DFT results

Crystal; Space group; Functional; Result; measured
Co2Pt3Cu7; Cmmm; DFT-r2SCAN; "density 12.59 g/cm³; mean distance to the nearest neighbour 2.559 Å; lattice constant a 5.343 Å; lattice constant b 15.59 Å; lattice constant c 3.636 Å; mean distance from Co to its 12 nearest neighbours 2.631 Å"; -
ordered Zr0.5Ti0.5NH; P4mm; DFT-r2SCAN; "density 4.410 g/cm³; mean distance to the nearest neighbour 2.124 Å; mean distance from Zr to its 8 nearest neighbours 2.212 Å; mean distance from Ti to its 8 nearest neighbours 2.170 Å"; -
ordered TaSe0.75S1.25; Cm; r2SCAN+D3(BJ); "density 7.444 g/cm³; mean distance to the nearest neighbour 2.493 Å; lattice constant a 11.78 Å; lattice constant b 6.810 Å; lattice constant c 7.433 Å; β of the conventional cell 123.0 °"; -
CrPdAgAu; Pmmm; DFT-r2SCAN; "density 11.89 g/cm³; mean distance to the nearest neighbour 2.821 Å; mean distance from Au to its 12 nearest neighbours 2.839 Å; mean distance from Ag to its 12 nearest neighbours 2.839 Å"; -
Na2AgAsS4; Pmn2_1; DFT-r2SCAN; "density 2.983 g/cm³; mean distance to the nearest neighbour 2.354 Å; lattice constant a 7.866 Å; lattice constant b 7.444 Å; lattice constant c 6.787 Å; mean distance from Ag to its 4 nearest neighbours 2.575 Å"; -
ordered Hf2.5Zr1.5InBi; Imm2; DFT-r2SCAN; "density 11.16 g/cm³; mean distance to the nearest neighbour 3.068 Å; lattice constant a 5.246 Å; lattice constant b 10.45 Å; lattice constant c 9.851 Å; mean distance from Hf to its 14 nearest neighbours 3.293 Å"; -
Ca2AgAu3Ge2S8; P2; DFT-r2SCAN; "density 5.187 g/cm³; mean distance to the nearest neighbour 2.338 Å; lattice constant a 6.416 Å; lattice constant b 7.008 Å; lattice constant c 8.411 Å; β of the conventional cell 91.94 °"; -
Cs3Al2GaBi3H3; R3; DFT-r2SCAN; "density 5.256 g/cm³; mean distance to the nearest neighbour 2.234 Å; lattice constant a 7.917 Å; lattice constant c 20.12 Å; mean distance from Ga to its nearest neighbour 1.628 Å; mean distance from Al to its nearest neighbour 1.645 Å"; -
Pt4NiAl2Co3; Amm2; DFT-r2SCAN; "density 13.38 g/cm³; mean distance to the nearest neighbour 2.593 Å; lattice constant a 3.603 Å; lattice constant b 3.807 Å; lattice constant c 19.36 Å; mean distance from Al to its 14 nearest neighbours 2.795 Å"; -
SbAs3Ag4Se8; R-3m; DFT-r2SCAN; "density 6.635 g/cm³; mean distance to the nearest neighbour 2.778 Å; lattice constant a 7.899 Å; lattice constant c 19.59 Å; mean distance from Sb to its 6 nearest neighbours 2.836 Å; mean distance from As to its 6 nearest neighbours 2.751 Å"; -
CoNiAgSb4; C2/m; DFT-PBEsol; "density 8.450 g/cm³; mean distance to the nearest neighbour 2.629 Å; lattice constant a 18.23 Å; lattice constant b 4.230 Å; lattice constant c 7.327 Å; β of the conventional cell 97.65 °"; -
ordered K0.5Na2.5P; P-6m2; DFT-PBEsol; "density 1.770 g/cm³; mean distance to the nearest neighbour 2.880 Å; lattice constant a 5.180 Å; lattice constant c 8.719 Å; mean distance from Na to its 9 nearest neighbours 3.234 Å; mean distance from K to its 9 nearest neighbours 3.233 Å"; -
MgCd3Hg4Se8; C2; DFT-PBEsol; "density 7.303 g/cm³; mean distance to the nearest neighbour 2.539 Å; lattice constant a 26.13 Å; lattice constant b 4.433 Å; lattice constant c 7.078 Å; β of the conventional cell 95.08 °"; -
Ta2Ru5Rh; Amm2; DFT-r2SCAN; "density 13.87 g/cm³; mean distance to the nearest neighbour 2.685 Å; lattice constant a 4.360 Å; lattice constant b 5.535 Å; lattice constant c 9.622 Å; mean distance from Rh to its 12 nearest neighbours 2.742 Å"; -
Y6AsBi4Sb; C2; DFT-r2SCAN; "density 7.199 g/cm³; mean distance to the nearest neighbour 3.042 Å; lattice constant a 7.632 Å; lattice constant b 13.19 Å; lattice constant c 7.611 Å; β of the conventional cell 109.4 °"; -
Zr4HfWPd2Si8; Cm; DFT-r2SCAN; "density 7.410 g/cm³; lattice constant a 10.55 Å; lattice constant b 7.529 Å; lattice constant c 8.011 Å; β of the conventional cell 124.9 °; mean distance from Hf to its 7 nearest neighbours 2.726 Å"; -
InLuO3; Cmcm; DFT-HSE06; "density 9.257 g/cm³; mean distance to the nearest neighbour 2.173 Å; lattice constant a 3.158 Å; lattice constant b 10.37 Å; lattice constant c 7.402 Å; mean distance from In to its 6 nearest neighbours 2.183 Å"; InLuO3 (P63cm): density = 8.3 g/cm³
CaCd3O2S2; Pmm2; DFT-HSE06; "density 5.479 g/cm³; mean distance to the nearest neighbour 2.292 Å; lattice constant a 3.840 Å; lattice constant b 4.577 Å; lattice constant c 8.163 Å; mean distance from Ca to its nearest neighbour 2.295 Å"; -
AlGa2S3; Cm; r2SCAN+D3(BJ); "density 3.341 g/cm³; mean distance to the nearest neighbour 2.311 Å; lattice constant a 16.05 Å; lattice constant b 3.570 Å; lattice constant c 9.381 Å; β of the conventional cell 103.9 °"; -
LuSbO4; P4/nbm; DFT-r2SCAN; "density 8.345 g/cm³; mean distance to the nearest neighbour 1.982 Å; lattice constant a 5.341 Å; lattice constant c 5.034 Å; mean distance from Sb to its 4 nearest neighbours 1.915 Å"; -
HfSc3Ge4Sb4; I4mm; DFT-r2SCAN; "density 7.094 g/cm³; mean distance to the nearest neighbour 2.833 Å; lattice constant a 5.375 Å; lattice constant c 17.68 Å; mean distance from Hf to its 9 nearest neighbours 2.951 Å; mean distance from Sc to its 9 nearest neighbours 2.972 Å"; -
ordered Hf0.75Ti1.25CoAu; Cm; DFT-r2SCAN; "density 11.55 g/cm³; mean distance to the nearest neighbour 2.512 Å; lattice constant a 10.85 Å; lattice constant b 8.456 Å; lattice constant c 6.326 Å; β of the conventional cell 117.1 °"; -
ordered Hf0.5Zr0.5RhCuZn; C222; DFT-r2SCAN; "density 10.16 g/cm³; mean distance to the nearest neighbour 2.735 Å; mean distance from Hf to its 12 nearest neighbours 2.764 Å; mean distance from Zr to its 12 nearest neighbours 2.774 Å"; -
SnGeSi14C4; Pm; DFT-r2SCAN; "density 3.123 g/cm³; mean distance to the nearest neighbour 2.144 Å; lattice constant a 6.251 Å; lattice constant b 3.607 Å; lattice constant c 15.06 Å; β of the conventional cell 97.97 °"; -
Sr2LaAl2Ge4; C2/m; DFT-r2SCAN; "density 5.093 g/cm³; mean distance to the nearest neighbour 2.747 Å; lattice constant a 12.29 Å; lattice constant b 4.218 Å; lattice constant c 8.934 Å; β of the conventional cell 112.0 °"; -
Ba3ZnInGe2; C2/c; DFT-r2SCAN; "density 5.307 g/cm³; mean distance to the nearest neighbour 2.977 Å; lattice constant a 6.773 Å; lattice constant b 20.27 Å; lattice constant c 6.773 Å; β of the conventional cell 96.97 °"; -
Hf3Ir3Co3Al2In; Imm2; DFT-r2SCAN; "density 13.18 g/cm³; mean distance to the nearest neighbour 2.663 Å; lattice constant a 4.420 Å; lattice constant b 13.26 Å; lattice constant c 6.270 Å; mean distance from Al to its 8 nearest neighbours 2.680 Å"; -
ordered PdBiTe0.25Se0.75; R3; DFT-r2SCAN; "density 9.554 g/cm³; mean distance to the nearest neighbour 2.704 Å; lattice constant a 9.303 Å; lattice constant c 11.31 Å; mean distance from Se to its 4 nearest neighbours 2.700 Å; mean distance from Te to its 4 nearest neighbours 2.761 Å"; -
Ti4V2Co5Ir; Cm; DFT-PBEsol; "density 8.454 g/cm³; mean distance to the nearest neighbour 2.508 Å; lattice constant a 13.79 Å; lattice constant b 4.163 Å; lattice constant c 5.898 Å; β of the conventional cell 115.2 °"; -
MoOI4; P1; r2SCAN+rVV10; "density 5.604 g/cm³; mean distance to the nearest neighbour 2.436 Å; mean distance from I to its nearest neighbour 2.713 Å"; -
La4Cs4SeS3Te4; R3m; DFT-HSE06; "density 4.810 g/cm³; mean distance to the nearest neighbour 3.197 Å; lattice constant a 9.084 Å; lattice constant c 25.69 Å; mean distance from Se to its 3 nearest neighbours 3.057 Å; mean distance from S to its 3 nearest neighbours 2.946 Å"; -
V4W4Sn; Imm2; DFT-r2SCAN; "density 12.74 g/cm³; mean distance to the nearest neighbour 2.611 Å; lattice constant a 3.145 Å; lattice constant b 9.333 Å; lattice constant c 9.393 Å; mean distance from V to its 2 nearest neighbours 2.594 Å"; -